Computed values

compound; symmetry; system; theory; remark; result
AsLi2O6Ta; R3; -; GGA-PBEsol; -; hole eff. mass (directional harmonic avg.) 3.673 mₑ
gallium vanadate (GaVO4); Cmmm; at p = 10 GPa; GGA-PBEsol; -; hole eff. mass (directional harmonic avg.) 1.656 mₑ
high quartz (silica); -; +2.4% equibiaxial strain in (0001), other strain components zero; GGA-PBE; doubtful: the differences between the cells may be largely numerical noise or rounding; hole eff. mass (directional harmonic avg.) 2.529 mₑ
La3N3O4Si2; Immm; ε_biax = +1.5% in the (001) plane; GGA-PBE; -; "hole eff. mass (directional harmonic avg.) 0.972 mₑ; ΔE vs. the undeformed cell 5.114 meV atom⁻¹; average in-plane normal stress (+ tensile, − compressive) 4.362 GPa"